Computed values

At the r2SCAN+rVV10 level, 155Gd Mössbauer spectroscopy of K$_3$GdAt$_6$ [C2] shows an isomer shift δ at the Gd site referred to a source embedded in SmPd$_3$ of 0.54 mm/s, a signed quadrupole coupling constant (QCC) of Gd of 0.87 mm/s, a V$_{zz}$(Gd) of 1.98 ×10²¹ V/m² and an EFG asymmetry (Gd) of 0.81. According to r²SCAN, 155Gd Mössbauer spectroscopy of double perovskite Sr$_2$GdNbO$_6$ has an isomer shift δ at the Gd site referred to a source embedded in SmPd$_3$ of 0.44 mm/s, a signed quadrupole coupling constant (QCC) of Gd of 1.55 mm/s, a V$_{zz}$(Gd) of 3.53 ×10²¹ V/m² and an EFG asymmetry (Gd) of 0.24. According to r2SCAN+rVV10, 155Gd Mössbauer spectroscopy of SrGdAuTe$_2$Se [Cmcm] has an isomer shift δ at the Gd site referred to a source embedded in SmPd$_3$ of 0.61 mm/s, a signed quadrupole coupling constant (QCC) of Gd of -1.87 mm/s, a V$_{zz}$(Gd) of -4.25 ×10²¹ V/m² and an EFG asymmetry (Gd) of 0.46. At the r²SCAN level, 155Gd Mössbauer spectroscopy of La$_3$GdO$_4$Br$_4$ [P4mm] shows an isomer shift δ at the Gd site referred to a source embedded in SmPd$_3$ of 0.58 mm/s, a signed quadrupole coupling constant (QCC) of Gd of 8.60 mm/s, a V$_{zz}$(Gd) of 19.5 ×10²¹ V/m² and an EFG asymmetry (Gd) of 0.00. According to r²SCAN, 155Gd Mössbauer spectroscopy of Ca$_2$GdTaO$_6$ [Pc] has an isomer shift δ at the Gd site referred to a source embedded in SmPd$_3$ of 0.54 mm/s, a signed quadrupole coupling constant (QCC) of Gd of -8.14 mm/s, a V$_{zz}$(Gd) of -18.5 ×10²¹ V/m² and an EFG asymmetry (Gd) of 0.96. According to r²SCAN, 155Gd Mössbauer spectroscopy of double perovskite NaGdMgWO$_6$ has an isomer shift δ at the Gd site referred to a source embedded in SmPd$_3$ of 0.57 mm/s, a signed quadrupole coupling constant (QCC) of Gd of -5.05 mm/s, a V$_{zz}$(Gd) of -11.5 ×10²¹ V/m² and an EFG asymmetry (Gd) of 0.09. At the r²SCAN level, 155Gd Mössbauer spectroscopy of RaGdCuS$_3$ [Cmcm] shows an isomer shift δ at the Gd site referred to a source embedded in SmPd$_3$ of 0.54 mm/s, a signed quadrupole coupling constant (QCC) of Gd of 1.91 mm/s, a V$_{zz}$(Gd) of 4.34 ×10²¹ V/m² and an EFG asymmetry (Gd) of 0.29. According to r²SCAN, the 155Gd Mössbauer spectrum of CeGdZn2As2O2 [P4mm] has an isomer shift δ at the Gd site referred to a source embedded in SmPd$_3$ of 0.55 mm/s, a signed quadrupole coupling constant (QCC) of Gd of 7.71 mm/s, a V$_{zz}$(Gd) of 17.5 ×10²¹ V/m² and an EFG asymmetry (Gd) of 0.06. At the r²SCAN level, 155Gd Mössbauer spectroscopy of Heusler GdCu$_2$In shows an isomer shift δ at the Gd site referred to a source embedded in SmPd$_3$ of 0.42 mm/s and a signed quadrupole coupling constant (QCC) of Gd of -0.02 mm/s. At the r²SCAN level, the 155Gd Mössbauer spectrum of GdY2Rh2PdTl3 [Amm2] shows an isomer shift δ at the Gd site referred to a source embedded in SmPd$_3$ of 0.31 mm/s, a signed quadrupole coupling constant (QCC) of Gd of 2.06 mm/s, a V$_{zz}$(Gd) of 4.68 ×10²¹ V/m² and an EFG asymmetry (Gd) of 0.64. According to r²SCAN, 155Gd Mössbauer spectroscopy of GdTaO$_4$ [Cmc2$_1$] has an isomer shift δ at the Gd site referred to a source embedded in SmPd$_3$ of 0.60 mm/s, a signed quadrupole coupling constant (QCC) of Gd of 11.57 mm/s, a V$_{zz}$(Gd) of 26.3 ×10²¹ V/m² and an EFG asymmetry (Gd) of 0.13. At the r²SCAN level, 155Gd Mössbauer spectroscopy of Gd$_2$Bi$_2$O$_7$ [Fd$\bar{3}$m] shows an isomer shift δ at the Gd site referred to a source embedded in SmPd$_3$ of 0.59 mm/s, a signed quadrupole coupling constant (QCC) of Gd of -5.43 mm/s, a V$_{zz}$(Gd) of -12.3 ×10²¹ V/m² and an EFG asymmetry (Gd) of 0.00. At the r²SCAN level, 155Gd Mössbauer spectroscopy of GdBiV$_2$O$_8$ [I$\bar{4}$m2] shows an isomer shift δ at the Gd site referred to a source embedded in SmPd$_3$ of 0.61 mm/s, a signed quadrupole coupling constant (QCC) of Gd of 2.20 mm/s, a V$_{zz}$(Gd) of 4.99 ×10²¹ V/m² and an EFG asymmetry (Gd) of 0.00. At the r2SCAN+rVV10 level, 155Gd Mössbauer spectroscopy of Rb$_2$AgGdCl$_6$ [Fm$\bar{3}$m] shows an isomer shift δ at the Gd site referred to a source embedded in SmPd$_3$ of 0.50 mm/s and a signed quadrupole coupling constant (QCC) of Gd of 0.00 mm/s. At the r2SCAN+rVV10 level, 155Gd Mössbauer spectroscopy of FrGdS$_4$ [P4/nbm] shows an isomer shift δ at the Gd site referred to a source embedded in SmPd$_3$ of 0.57 mm/s, a signed quadrupole coupling constant (QCC) of Gd of 1.74 mm/s, a V$_{zz}$(Gd) of 3.96 ×10²¹ V/m² and an EFG asymmetry (Gd) of 0.00. At the r²SCAN level, 155Gd Mössbauer spectroscopy of GdYS$_2$F$_2$ [P4mm] shows an isomer shift δ at the Gd site referred to a source embedded in SmPd$_3$ of 0.60 mm/s, a signed quadrupole coupling constant (QCC) of Gd of 1.50 mm/s, a V$_{zz}$(Gd) of 3.40 ×10²¹ V/m² and an EFG asymmetry (Gd) of 0.01. According to r²SCAN, the 155Gd Mössbauer spectrum of K7CaGd2B15O30 [R32] has an isomer shift δ at the Gd site referred to a source embedded in SmPd$_3$ of 0.49 mm/s, a signed quadrupole coupling constant (QCC) of Gd of -1.86 mm/s, a V$_{zz}$(Gd) of -4.23 ×10²¹ V/m² and an EFG asymmetry (Gd) of 0.00. At the r²SCAN level, the 155Gd Mössbauer spectrum of Gd3WO6(BO3) [P63] shows an isomer shift δ at the Gd site referred to a source embedded in SmPd$_3$ of 0.58 mm/s, a signed quadrupole coupling constant (QCC) of Gd of -6.70 mm/s, a V$_{zz}$(Gd) of -15.2 ×10²¹ V/m² and an EFG asymmetry (Gd) of 0.31. According to r²SCAN, the 155Gd Mössbauer spectrum of GdNi2GeSi [I4mm] has an isomer shift δ at the Gd site referred to a source embedded in SmPd$_3$ of 0.55 mm/s, a signed quadrupole coupling constant (QCC) of Gd of -0.69 mm/s, a V$_{zz}$(Gd) of -1.57 ×10²¹ V/m² and an EFG asymmetry (Gd) of 0.00. At the r²SCAN level, 155Gd Mössbauer spectroscopy of GdYB$_8$ [Cmmm] shows an isomer shift δ at the Gd site referred to a source embedded in SmPd$_3$ of 0.65 mm/s, a signed quadrupole coupling constant (QCC) of Gd of 1.99 mm/s, a V$_{zz}$(Gd) of 4.51 ×10²¹ V/m² and an EFG asymmetry (Gd) of 1. According to r2SCAN+rVV10, the 155Gd Mössbauer spectrum of Ba3GdLuS6 [R-3c] has an isomer shift δ at the Gd site referred to a source embedded in SmPd$_3$ of 0.52 mm/s, a signed quadrupole coupling constant (QCC) of Gd of -7.89 mm/s, a V$_{zz}$(Gd) of -17.9 ×10²¹ V/m² and an EFG asymmetry (Gd) of 0.00. According to r²SCAN, 155Gd Mössbauer spectroscopy of Gd$_2$Ru$_3$Ge$_5$ [Ibam] has an isomer shift δ at the Gd site referred to a source embedded in SmPd$_3$ of 0.57 mm/s, a signed quadrupole coupling constant (QCC) of Gd of 2.98 mm/s, a V$_{zz}$(Gd) of 6.78 ×10²¹ V/m² and an EFG asymmetry (Gd) of 0.36. At the r²SCAN level, 155Gd Mössbauer spectroscopy of face-centered cubic Gd shows an isomer shift δ at the Gd site referred to a source embedded in SmPd$_3$ of 0.10 mm/s, a signed quadrupole coupling constant (QCC) of Gd of 1.95 mm/s, a V$_{zz}$(Gd) of 4.43 ×10²¹ V/m² and an EFG asymmetry (Gd) of 0.00. At the r²SCAN level, 155Gd Mössbauer spectroscopy of Ba$_3$Gd$_2$MoO$_9$ [C2/c] shows an isomer shift δ at the Gd site referred to a source embedded in SmPd$_3$ of 0.41 mm/s, a signed quadrupole coupling constant (QCC) of Gd of 0.98 mm/s, a V$_{zz}$(Gd) of 2.23 ×10²¹ V/m² and an EFG asymmetry (Gd) of 0.11. At the r²SCAN level, the 155Gd Mössbauer spectrum of Ba4GdMn3O12 [R-3m] shows an isomer shift δ at the Gd site referred to a source embedded in SmPd$_3$ of 0.36 mm/s, a signed quadrupole coupling constant (QCC) of Gd of -0.47 mm/s, a V$_{zz}$(Gd) of -1.06 ×10²¹ V/m² and an EFG asymmetry (Gd) of 0.00. According to r²SCAN, 155Gd Mössbauer spectroscopy of Gd$_2$IrAl$_4$Ge$_2$ [I4/mmm] has an isomer shift δ at the Gd site referred to a source embedded in SmPd$_3$ of 0.56 mm/s, a signed quadrupole coupling constant (QCC) of Gd of 0.61 mm/s, a V$_{zz}$(Gd) of 1.39 ×10²¹ V/m² and an EFG asymmetry (Gd) of 0.35. According to r²SCAN, 155Gd Mössbauer spectroscopy of LiCaGdS$_3$ [C2/m] has an isomer shift δ at the Gd site referred to a source embedded in SmPd$_3$ of 0.48 mm/s, a signed quadrupole coupling constant (QCC) of Gd of 0.30 mm/s, a V$_{zz}$(Gd) of 0.69 ×10²¹ V/m² and an EFG asymmetry (Gd) of 0.38. At the r²SCAN level, 155Gd Mössbauer spectroscopy of α-KGdW$_2$O$_8$ shows an isomer shift δ at the Gd site referred to a source embedded in SmPd$_3$ of 0.56 mm/s, a signed quadrupole coupling constant (QCC) of Gd of 5.43 mm/s, a V$_{zz}$(Gd) of 12.3 ×10²¹ V/m² and an EFG asymmetry (Gd) of 0.20. At the r²SCAN level, 155Gd Mössbauer spectroscopy of LaGdCu$_2$O$_2$S$_2$ [P4mm] shows an isomer shift δ at the Gd site referred to a source embedded in SmPd$_3$ of 0.53 mm/s, a signed quadrupole coupling constant (QCC) of Gd of 6.50 mm/s, a V$_{zz}$(Gd) of 14.8 ×10²¹ V/m² and an EFG asymmetry (Gd) of 0.00. According to r²SCAN, 155Gd Mössbauer spectroscopy of GdH$_3$ [P6$_3$/mmc] has an isomer shift δ at the Gd site referred to a source embedded in SmPd$_3$ of 0.53 mm/s, a signed quadrupole coupling constant (QCC) of Gd of 3.82 mm/s, a V$_{zz}$(Gd) of 8.67 ×10²¹ V/m² and an EFG asymmetry (Gd) of 0.01. At the r2SCAN+rVV10 level, 155Gd Mössbauer spectroscopy of GdSbO$_2$Br$_2$ [P4mm] shows an isomer shift δ at the Gd site referred to a source embedded in SmPd$_3$ of 0.52 mm/s, a signed quadrupole coupling constant (QCC) of Gd of 4.21 mm/s, a V$_{zz}$(Gd) of 9.57 ×10²¹ V/m² and an EFG asymmetry (Gd) of 0.00. At the r²SCAN level, 155Gd Mössbauer spectroscopy of GdPaMn$_4$Si$_4$ [P4/mmm] shows an isomer shift δ at the Gd site referred to a source embedded in SmPd$_3$ of 0.53 mm/s, a signed quadrupole coupling constant (QCC) of Gd of -1.56 mm/s, a V$_{zz}$(Gd) of -3.54 ×10²¹ V/m² and an EFG asymmetry (Gd) of 0.81.